First-principles data

Compound; Space group; Theory; Remark; Energy of formation [eV per atom]
LaPdInGa2; I-4m2, No. 119; LDA; -; -0.69
Nb2CrMn; Fm-3m; LDA; -; -0.05
In2GaAlAs4; Pmm2, No. 25; r²SCAN+D3(BJ); doubtful: it includes the strain energy of another functional's geometry; -0.42
LaPd3Au2; P6/mmm; SCAN; doubtful: it includes the strain energy of another functional's geometry; -0.71
ordered Cd0.25Zn0.75O; P-4m2, No. 115; rev-vdW-DF2; -; -1.45
Sr3Sc2O5Te; P4/mmm; MACE-MPA-0 (machine-learned potential); -; -3.03
Li5NbO5; C2/m, No. 12; r2SCAN; -; -2.45
Ta4AuC2S; P-6m2, No. 187; BLYP; doubtful: it includes the strain energy of another functional's geometry; -0.59
GaAlNSb; P3m1; r²SCAN-L; -; -0.37
Mg9InAl2; P4/mmm, No. 123; SG4; -; -0.02
MoPd; Pmma; HSE06; -; 0.00
In3GaP2Sb2; C2/m, No. 12; r2SCAN; -; -0.01
BaY2O4; Fd-3m; WC; doubtful: it includes the strain energy of another functional's geometry; -3.36
Mn2Al; I4/mcm; rSCAN; "not the ground state; doubtful: it includes the strain energy of another functional's geometry"; 0.48
ZnNi4AlP; P4/mmm, No. 123; HSE06; doubtful: it includes the strain energy of another functional's geometry; -0.45
Sc2B3N5; Imm2; PBEsol; -; -1.16